Simulation summary

Calculations on GePb2 (I-4m2) with GGA-PBE yield an elastic constant C33 of 38.90 GPa and an elastic constant C44 of 15.85 GPa.
Calculations on hexagonal CsLiS (P6₃/mmc, hexagonal) with r²SCAN yield an elastic constant C33 of 52.62 GPa, an elastic constant C44 of 15.78 GPa, a Poisson's ratio (Hill average) of 0.224, a longitudinal speed of sound in a polycrystal of 3.776 km/s, a transverse speed of sound in a polycrystal of 2.252 km/s and an elastic Debye temperature of 244.5 K.
With GGA-PBE, we obtain for trigonal InSc₂N₃ (P3̄m1, trigonal) (in the unit cell of YSc₂N₃) an elastic constant C33 of 326.8 GPa, an elastic constant C44 of 67.99 GPa, a Poisson's ratio (Hill average) of 0.243, a longitudinal speed of sound in a polycrystal of 7.115 km/s, a transverse speed of sound in a polycrystal of 4.143 km/s and an elastic Debye temperature of 588.9 K.
With PW91, we obtain for tetragonal Cd₄TeSe₂S (P4̄2m, tetragonal) an elastic constant C33 of 56.76 GPa, an elastic constant C44 of 19.61 GPa, a Poisson's ratio (Hill average) of 0.360, a longitudinal speed of sound in a polycrystal of 3.513 km/s, a transverse speed of sound in a polycrystal of 1.641 km/s and an elastic Debye temperature of 175.8 K.
Calculations on tetragonal NiRu (P4/mmm, tetragonal) (in the unit cell of NiFe) with GGA-PBEsol yield an elastic constant C33 of 567.5 GPa, an elastic constant C44 of 275.6 GPa, a largest spin moment on one atom of 0.000 μB, a Poisson's ratio (Hill average) of 0.318, a longitudinal speed of sound in a polycrystal of 7.549 km/s and a transverse speed of sound in a polycrystal of 3.901 km/s.
Calculations on tetragonal CsKNb₂O₆ (P4/mmm, tetragonal) with GGA-PBEsol yield an elastic constant C33 of 381.6 GPa, an elastic constant C44 of 100.4 GPa, a Poisson's ratio (Hill average) of 0.238, a longitudinal speed of sound in a polycrystal of 7.744 km/s, a transverse speed of sound in a polycrystal of 4.543 km/s and an elastic Debye temperature of 634.1 K.
Calculations on In4Se3S (P3m1) with DFT-LDA yield an elastic constant C33 of 35.20 GPa and an elastic constant C44 of 10.64 GPa.
Calculations on InAl2As2Bi (P3m1) with r²SCAN yield an elastic constant C33 of 110.1 GPa, an elastic constant C44 of 21.86 GPa, a Poisson's ratio (Hill average) of 0.300, a longitudinal speed of sound in a polycrystal of 4.086 km/s, a transverse speed of sound in a polycrystal of 2.186 km/s and an elastic Debye temperature of 240.9 K.